methylated amorphous SiO$_{2}$ with 2.8 × 10¹⁴ Si-CH$_{3}$/cm² and 1.4 × 10¹⁴ OH/cm² (SiOCH model), reaction O-H* + TiBr4 → O-TiBr3* + HBr at a full inhibitor layer of (dimethylamino)trimethylsilane (bound by SiMe3(NMe2) + H* → SiC3H9* + C2H7N; 0.7 per nm²), surface cell area 1.45 nm², p = 10 Pa | transition-state theory on ωB97M-V//r2SCAN+rVV10 (remark: not checked against measurements; one patch of a glass that a learned potential made; the slab may have a lower form; with estimated vibrations) | Arrhenius activation energy of the reaction from the adsorbed state at 400 °C 0.97 eV | log10 k$_{fwd}$ (k$_{fwd}$ in s⁻¹, adsorbed reactant) at 400 °C 5.8 | common logarithm of the rate coefficient for the reverse process (per second) at 400 °C 6.7 | −k$_{B}$ d ln k$_{des}$/d(1/T) of the gaseous product at 400 °C 0.32 eV | 400 °C desorption rate constant of the gaseous product, as log10(k/s⁻¹) 11.3 | log10 of the reaction probability per impingement at T = 400 °C -7.8
bare Mo(110), reaction [C2H5S]* + MoCl5 → Cl* + [C2H5S]MoCl4 at a full inhibitor layer of ethanethiol (bound by EtSH → C2H5S* + ½ H2; 5.9 per nm²), 1.54 nm² cell, gas at 10 Pa | transition-state theory on optB88-vdW//r2SCAN+rVV10 (remark: not checked against measurements; each molecule is taken to wait as the bound ion; from a constrained structure, not a true saddle; the adsorbed precursor is ionized, so this holds only at about one per cell; the products lie above the transition state; the top may be a constrained point on the way into the layer; with estimated vibrations) | Arrhenius activation energy of the reaction from the adsorbed state at 400 °C 1.63 eV | log10 k$_{fwd}$ (k$_{fwd}$ in s⁻¹, adsorbed reactant) at 400 °C 0.2